rev-vdW-DF2//r2SCAN+rVV10 run on Si(111), with one F on each top Si atom, etch step ClF(g) → Cl (on the site's own Si) + F (on the site's own Si), with the surface's Si-Si (the named bond) and Si-F parted (the first reaction of ClF near the Si-Si back bond of (*Si)3SiF), 1.15 nm² cell (remark: r2SCAN+rVV10 missed its lab check on barriers; another bond may react more easily) finished: activation barrier (from the adsorbed state) = 0.36 eV, transition-state energy (relative to the separated reactants) = 0.25 eV, reverse barrier = 3.87 eV, overall barrier (largest rise from any state to a later one) = 0.36 eV
HSE06-D3(BJ)//r2SCAN+rVV10 run on biaxially strained GaN(10-10) (−3.0% in plane, otherwise clean), reaction H* + H* → H2(g) (recombinative desorption) at two bonded surface atoms (Ga-H and N-H), in-plane supercell area 1.24 nm² (remark: r2SCAN+rVV10 missed its lab check on barriers) finished: activation barrier = 2.63 eV, reverse barrier (from the adsorbed products) = 0.74 eV
RPBE on r2SCAN geometries run on Ir_Hf in a-Hf41Si11N48, mean of the per-site values (remark: not checked against measurements; a learned potential made the glass; some hops differ from the host atom's; some hops don't start from their lowest state; sites were chosen for an easy hop of the host's atom) finished: binding energy to a neighbouring Hf vacancy (positive if they attract) = -1.45 eV, activation energy of the vacancy hop relative to Hf's own (barrier difference less binding) = 0.80 eV
HSE06 + transition-state theory with a kT/h prefactor run on an O vacancy near the interface of amorphous Al2O3 on amorphous In3GaZn2O8, 0.4 Å into the amorphous Al2O3 from interface 2, total charge +2, reaction: H in the O vacancy + H on a nearby anion → the vacancy + H2 (remark: one path at one site in one model; not checked against measurements) finished: log10 of the zero-point-corrected forward rate per second (at 125 °C) = 4.4, log10 of the zero-point-corrected forward rate per second (at 400 °C) = 8.1, log10 of the zero-point-corrected reverse rate per second (at 125 °C) = 9.4, log10 of the zero-point-corrected reverse rate per second (at 400 °C) = 11.1
RPBE ΔSCF on r2SCAN+rVV10 geometries run on Ru(0001), with a quarter layer of O in hcp hollows (2×2), surface O atom (bonded to 3 Ru, and to Hf of the adsorbate; 0.2 Å above the adsorbate-free surface's top heavy atom) beside reacted HfCp2Me2 (split into C11H13Hf (on O) and CH3 (on Ru)), coverage 0.99 per nm² (remark: its lab check passed, but had no case like this; other products may be lower) finished: core-level O 1s binding energy (from the Fermi level, calibrated to one measured line) = 530.67 eV
ωB97M-V//r2SCAN+rVV10 run on H-covered 4H-SiC(000-1) with bilayer steps, apart from the reacting sites, reaction CH3* + H* → CH2* + H2(g) (elimination from an adsorbed fragment; the group's H leaves with the other site's H, and its C atom bonds to that site) at two neighbouring atoms of a step's edge (Si-CH3 and Si-H), in-plane supercell area 2.62 nm² (remark: not checked against measurements) finished: activation barrier = 4.17 eV, reverse barrier (from the adsorbed products) = 1.39 eV
binary-encounter-Bethe (BEB) theory on Hartree-Fock orbitals with an ωB97M-V threshold run on gaseous CoMe2, name: dimethylcobalt (remark: not checked against measurements; its ionization threshold is unsure; Hartree-Fock's electronic state may differ from DFT's) finished: total electron-impact ionization cross section at 70 eV = 9.40 Å², total electron-impact ionization cross section at 100 eV = 9.22 Å², total electron-impact ionization cross section at 200 eV = 7.55 Å², total electron-impact ionization cross section at 500 eV = 4.65 Å², total electron-impact ionization cross section at 1000 eV = 2.90 Å²
r2SCAN+rVV10 run on polar o-ZrO2 with 6.25% of the cations replaced by Ti, (111) film, -2% biaxial strain, Zr30Ti2O64 SQS cell, homogeneous polarization switching via Pbcm with O crossing the cation planes finished: mean travel of the anions relative to the cations = 0.661 Å, effective charge of an anion over its travel = -2.02 e
DFT-r2SCAN run on added hydrogen atom in amorphous W2N, in one cell, at the highest saddle of the easiest endless path, with nearby atoms W 1.88, W 1.91, W 2.01, W 2.36 Å away, without zero-point energy (remark: not checked against measurements; the glass itself settled at a site, which makes this unsure; for H in metallic glasses such barriers are mostly above the measured ones; a learned potential made the glass) finished: activation energy of diffusion = 0.78 eV
DFT (LDA) run on HfO2:Al,V (6.25 and 6.25 cat%, respectively) in the monoclinic P21/c phase, cell and ions relaxed to zero stress, single Hf28Al2V2O64 SQS cell (remark: not checked against measurements) finished: shortest edge of the pseudocubic cell = 5.006 Å, middle edge of the pseudocubic cell = 5.078 Å, longest edge of the pseudocubic cell = 5.205 Å
rev-vdW-DF2 run on reaction AlCl3I(a) → AlCl3(a) + I(a) on Al-terminated γ-TiAl(110) (remark: this method puts whole depositions too far uphill) finished: reaction energy (each species adsorbed separately) = -0.64 eV
r2SCAN+rVV10 run on free-standing ZrO2 slab (parent phase: antipolar orthorhombic Pbca, orientation: (010), cation layers: 6), Miller indices referred to a 10.1 × 5.3 × 5.1 Å cell, 2 H2O adsorbed per 51 Å² surface cell on each side (remark: not checked against measurements) finished: mean bond length in cation layer 1 (counted from the surface, mean of both faces) = 2.126 Å, mean bond length in cation layer 2 (counted from the surface, mean of both faces) = 2.145 Å, mean bond length in cation layer 3 (counted from the surface, mean of both faces) = 2.149 Å
PBE0-D3(BJ) run on gas-phase reaction AsH2(NMe2) → AsH2 + NMe2 (remark: not checked against measurements) finished: bond dissociation enthalpy at 298 K = 215.6 kJ/mol, reaction entropy at 298 K and 1 bar = 172 J/(mol K)
HSE06-D3(BJ)//r2SCAN+rVV10 run on amorphous SiO2 with 4.1 OH per nm², etch step (*O)3Si(OH) + HCOOH(g) → (*O)2Si(OCHO)(OH) + *OH (HCOOH breaking the Si-O back bond), at the Si that starts bonded to O at 1.59, O at 1.62, O at 1.64 and O at 1.65 Å, whose 1.62 Å bond breaks, 1.45 nm² cell (remark: one patch of a glass that a learned potential made; one site of one small amorphous model; the surface is metastable, as it has a lower form) finished: computed gap of the thin slab with its surface states (before the step) = 7.32 eV, highest occupied level of the slab (before the step, relative to vacuum) = -9.09 eV, lowest unoccupied level of the slab (before the step, relative to vacuum) = -1.78 eV, computed gap of the thin slab with its surface states (with the products adsorbed) = 7.23 eV
ωB97M-V/SMD//B3LYP-D4 with no outer waters run on hydrated C4H2O4²⁻ ion in solution, singlet; ligand, in any protonation state: maleate finished: intrinsic atomic orbital charge on the most negative donor atom = -0.79 e
r2SCAN with semicore states run on amorphous InGaZnO4 generated with a cooling rate of 270 K/ps, Zn atom (bonded to 4 O at 1.91 to 2.12 Å), quenched, defect-free, sample ID 1 (remark: such values missed their lab check; a learned potential made the glass) finished: quadrupole coupling C_Q of ⁶⁷Zn = -21.6 MHz
DFT-HSE06 run on free-standing hexagonal BN monolayer with one B atom replaced by Pb (remark: such sites, shapes and spins missed their lab check) finished: net spin moment (charge -1) = 0.0 μB, distance from the Pb atom to its nearest neighbour, N (charge -1) = 2.19 Å, Bader charge of the Pb atom (charge -1) = 1.08 e
DFT (LDA) run on Al-doped wurtzite ZnO with Al on 8.33% of cation sites and charge-compensating vacancies on 4.17% of cation sites, cell and ions relaxed to zero stress, single Zn42Al4O48 SQS cell (remark: not checked against measurements) finished: electromechanical coupling kt² = 8.4 %
r2SCAN (VASP) run on InSb in F-43m, N on Sb's site at the intrinsic stacking fault on (111), charge 0, relative to its site in the bulk (remark: not checked against measurements; the reference site may not be converged) finished: site energy (0.5 Å from the fault's middle towards the anion face, in hexagonal stacking) = 0.019 eV, site energy (3.3 Å from the fault's middle towards the cation face, in hexagonal stacking) = 0.023 eV, site energy (4.3 Å from the fault's middle towards the anion face, in cubic stacking) = 0.020 eV, site energy (7.1 Å from the fault's middle towards the cation face, in cubic stacking) = 0.025 eV
rev-vdW-DF2//r2SCAN+rVV10 run on unmodified α-Al2O3(0001) surface, reaction Al(CH3COO)3* + 3 H* (on O) → Al vacancy holding 3 H + Al(CH3COO)3(g) at a top Al atom (originally bonded to 3 O), 1.37 nm² slab cell (remark: not checked against measurements; a state may be metastable) finished: desorption energy of the etch product = 5.69 eV
HSE06 on r2SCAN geometries run on In-Ga-O in the amorphous phase (In:Ga at. ratio 2:1), In atom (neighbours O at 2.13, 2.14, 2.16, 2.19 and 2.23 Å; nearest metal Ga at 3.02 Å; 4.88 Å from the defect) at an O vacancy holding one H (charge 0; as H on metal; the missing O was bonded to 2 In and 2 Ga; nearest metals Ga at 1.9 Å, Ga at 2.1 Å, In at 2.2 Å, In at 2.6 Å and Ga at 3.4 Å) (remark: a learned potential made the glass; it may ionize in a larger cell; this form is never the stable one in HSE06) finished: net s spin on the atom (in its PAW sphere) = 0.005 electrons, net p spin on the atom (in its PAW sphere) = 0.002 electrons, net d spin on the atom (in its PAW sphere) = 0.001 electrons
r2SCAN+rVV10 run on β-Si3N4(0001) (NH2: 6.0 nm⁻², NH: 6.0 nm⁻²), band of the symmetric N-H stretch of weakly hydrogen-bonded NH2 bonded to Si (3 modes per cell) at the reacting site before the step N-H* + HfCp(NMe2)3 → N-Hf(C5H5)(NMe2)2* + HNMe2, 1.5 nm² per periodic cell finished: mean length of the stretching bonds = 1.011 Å, Cartesian force constant between the bond's two atoms (along the bond) = 41.8 eV/Å², hydrogen-bond length from H to N = 2.24 Å
optB88-vdW//rev-vdW-DF2 run on the reaction SiHBr3* → SiHBr2* + Br* on Mo(110) (remark: the same calculation in rev-vdW-DF2 missed its lab check; it probably has a faster way to split) finished: activation barrier from the adsorbed reactant = 0.00 eV, energy of the transition state relative to the gas-phase reactant = -1.04 eV
RPBE//r2SCAN+rVV10 run on AlN(0001) surface precovered with 3/4 ML NH2 and 1/4 ML NH3 atop Al, with 4.0 HF per nm² then adsorbed, reaction HF(g) → HF(surface, split or whole), 1.00 nm² slab cell (remark: not checked against measurements; the polar slab has an unscreened field) finished: mean reaction energy (from zero up to this coverage) = -1.60 eV, mean reaction energy (from 2.0 per nm² up to this coverage) = -1.60 eV
scalar-relativistic r2SCAN run on isolated system of one neutral beryllium atom and one neutral mercury atom, lowest-lying state found, classical elastic scattering, repulsive part of the interaction, Be initially at rest, vs. Hg lab kinetic energy (remark: not checked against measurements) finished: nuclear stopping cross section (at 2326 eV) = 502 eV Å², nuclear stopping cross section (at 6977 eV) = 843 eV Å², nuclear stopping cross section (at 23258 eV) = 1280 eV Å², nuclear stopping cross section (at 69774 eV) = 1690 eV Å²
PBEsol on r2SCAN geometries run on interstitial Tl in organosilicate glass (SiCOH) with a CH3/Si ratio of 2/3, charge +2, Fermi level at the gap centre, ⟨lowest-energy site⟩ averaged over the simulation cells (remark: not checked against measurements; the glass is a bond-switching model; charge or spin leaves the guest in some cells) finished: solution energy (against bulk Tl) = 4.78 eV, solution energy (against a free Tl atom) = 2.40 eV
B2GP-PLYP-D3(BJ)//ωB97X-D3(BJ) run on gaseous Mo(O)Et, name: ethyloxomolybdenum (remark: not checked against measurements; a ground state's spin is unsure) finished: adiabatic ionization energy (the cation is rearranged) = 7.05 eV
ωB97M-V//r2SCAN+rVV10 run on 5-fold site of α-AlF3(01-12), reaction Al* + F* + Sn(acac)2(g) → Al(acac)* + SnF(acac)(g) at a top Al atom (originally bonded to 5 F), 1.92 nm² slab cell (remark: not checked against measurements) finished: reaction energy of the ligand's uptake = -1.47 eV
ωB97M-V/SMD//B3LYP-D4 run on third transition state in the aqueous cleavage of the Si-N bond of SiF3-N(SiH3)2 (a cluster model of silicon nitride) by HF with H3PO4, 3 further explicit waters, etchant at 1 mol/L, its parts already together, associative path; at this point: Si-O forms finished: Si-N Wiberg bond order (bond to the leaving group) = 0.48, intrinsic atomic orbital charge on the central Si = 2.03 e, intrinsic atomic orbital charge on the leaving N = -1.11 e, Si-O Wiberg bond order (forming bond) = 0.05
transition-state theory on RPBE with r2SCAN+rVV10's prefactor run on single Cu adatom on the Ta(110) surface alloy with 25 at.% Ag in the outermost layer (remark: not checked against measurements; the added element's arrangement is assumed; the prefactor is assumed, and may be tenfold off) finished: rate per path of exchange with a surface atom (25 °C) = 29 s⁻¹, rate per path of exchange with a surface atom (100 °C) = 4300 s⁻¹, rate per path of exchange with a surface atom (250 °C) = 1.3e+06 s⁻¹, rate per path of exchange with a surface atom (400 °C) = 3e+07 s⁻¹
HSE06-D3(BJ)//r2SCAN+rVV10 run on crystalline Ga2O3 in C2/m, etch reaction 1/2 Ga2O3(s) + 3 CH3COOH(g) → Ga(CH3COO)3(g) + 1.5 H2O(g) (remark: only r2SCAN+rVV10 has a lab check's verdict) finished: overall reaction energy per atom removed = 0.47 eV
ωB97M-V/SMD//B3LYP-D4 run on reaction of the SiGe model cluster Ge(SiH3)(OH)2-SiH3 with HF2⁻ and NH4⁺ in water that breaks the Ge–Si bond, microsolvated by 3 additional H2O, c(preassociated etchant) = 1 mol/L, associative path (remark: this method missed its lab check) finished: electronic energy of the reactant complex relative to the separated reactants = -52.7 kJ/mol, electronic energy of the first transition state relative to the separated reactants (Ge-F forms) = -9.9 kJ/mol, electronic energy of the first intermediate relative to the separated reactants (adduct) = -26.0 kJ/mol, electronic energy of the second transition state relative to the separated reactants (Ge-Si breaks) = 79.6 kJ/mol, electronic energy of the second intermediate relative to the separated reactants (with the bond broken and a new group on the center) = 75.5 kJ/mol, electronic energy of the third transition state relative to the separated reactants (H transfer) = 90.4 kJ/mol